First-principles data

| Formula | Space group | System | Method | Remark | Result | experiment |
|---|---|---|---|---|---|---|
| TiMnIrPt | Pmmm | - | PBEsol+SOC | - | average DOS within approximately ±0.2 eV of the Fermi level 0.895 states/eV per atom; max. atomic spin moment m_s 2.559 μB; largest absolute orbital contribution to an atom's magnetic moment 0.067 μB | - |
| NiPd5In4 | C2/m | - | PBEsol | - | cell volume per atom 18 Å³/atom | - |
| PbGe₉ | I4̄m2, No. 119 | - | MACE-MPA-0 (machine-learned potential) | - | modulus of rigidity (Hill average) 29.53 GPa; Hill Young's modulus E_H 76.25 GPa; C11 110.2 GPa; C12 27.73 GPa; C13 46.45 GPa; C33 86.19 GPa | - |
| wolframite-type GaTaO₄ | - | (001) biaxial strain, ε = +1% | SG4 | doubtful | harmonic mean of the directional hole effective masses 2.190 mₑ | - |
| W₂Au | C2/m, No. 12 | - | HISS | - | cell volume per atom 16 Å³/atom | - |
| PtF₂ | P4₂/mnm, No. 136 | - | mTASK | doubtful: a missing or small moment may come from starting with too little spin, or none | average DOS within approximately ±0.2 eV of the Fermi level 0.730 states/eV per atom | - |
| PdF2-type NiF₂ | - | tetrahedral magnetic structure | PBEsol | - | theoretical band gap 0.7 eV | NiF2 (P42/mnm): band gap = 9.0 eV |
| NiO | Fm3̄m, No. 225 | - | LDA (VWN) | - | spin polarization near the Fermi level -14.07 % | - |
| Na₂Li₂MgZnTe₄ | Cm, No. 8 | +1.2% axial strain in the [010] direction | PBEsol | - | cell volume per atom 27 Å³/atom | - |
| CdHgSe₂ | P4/mmm, No. 123 | - | PBEsol | - | average DOS within approximately ±0.4 eV of the Fermi level 0.323 states/eV per atom | - |
| Cd4SSe2Te | P-4m2 | +1% uniaxial strain along [001] | PBEsol | - | harmonic mean of the directional hole effective masses 0.137 mₑ; E_strain 0.177 meV/atom; uniaxial stress (tension positive) 0.246 GPa | - |
| Pb₂CoPO₆ | Fm3̄m, No. 225 | - | MS-B86bl | - | net spin moment 0.4 Bohr magnetons per atom | - |